Crystal, Symmetry, System, Method, Remark, Result
diamond cubic Si, Fd-3m, "Au on Si's site next to B on Si's site, charge +1, spin 1/2, about C3v symmetry, nucleus: Si with 4 Si at 2.35 to 2.38 Å, 7.92 Å from the atom with the most spin, mean of 3 alike", HSE06, sensitive to the k-mesh, Voronoi atomic spin population ρ 0.009 electrons; p-orbital spin population in the atom's PAW sphere 0.003 electrons
α-quartz SiO2, P3221, "vacancy of Si next to interstitial H, charge +1, spin 1, about C1 symmetry, nucleus: Si with 4 O at 1.61 to 1.70 Å, 3.7 Å from the atom with the most spin", DD-PBE0 on HSE06 geometries, -, Voronoi atomic spin population ρ 0.000 electrons
monoclinic HfO2, -, "substitutional molybdenum on the hafnium site, charge -2, spin 1, about C1 symmetry, nucleus: Hf with 7 O at 1.99 to 2.28 Å, 3.93 Å from the atom with the most spin", r²SCAN on HSE06 geometries, this charge is never the stable one, Voronoi atomic spin population ρ 0.008 electrons
ZrHfO4, Pc, "substitutional silicon on the hafnium site, polar orthorhombic phase, Hf and Zr in alternate (001) planes, charge -1, spin 1/2, about C1 symmetry, nucleus: Si with 3 O at 1.67 to 1.70 Å, part of the defect and with the most spin", r²SCAN on HSE06 geometries, -, Voronoi atomic spin population ρ 0.599 electrons
beta-Si3N4, P63/m, "substitutional iron on the silicon site, charge -2, spin 2, about Cs symmetry, nucleus: Si with 4 N at 1.65 to 1.76 Å, 3.02 Å from the atom with the most spin, mean of 2 alike", DD-PBE0 on HSE06 geometries, -, Voronoi atomic spin population ρ 0.007 electrons
4H-SiC, -, "carbon vacancy, 4H polytype, charge +1, spin 1/2, on the quasi-cubic site of C, about Cs symmetry, nucleus: Si with 3 C at 1.86 to 1.91 Å, 3.04 Å from the atom with the most spin", r²SCAN on HSE06 geometries, -, Voronoi atomic spin population ρ 0.132 electrons
zircon-type ZrSiO4, -, "zirconium vacancy, charge -3, spin 1/2, about Cs symmetry, nucleus: Si with 4 O at 1.60 to 1.69 Å, 1.69 Å from the atom with the most spin", PBEsol on HSE06 geometries, this charge is never the stable one; the state is in doubt, Voronoi atomic spin population ρ -0.005 electrons
HfSiO4, I41/amd, "hydrogen interstitial, charge 0, spin 1/2, about C2 symmetry, nucleus: O with 1 Si at 1.63 Å and 2 Hf at 2.12 to 2.26 Å, 2.49 Å from the atom with the most spin, mean of 2 alike", r²SCAN on HSE06 geometries, this charge is never the stable one, Voronoi atomic spin population ρ 0.014 electrons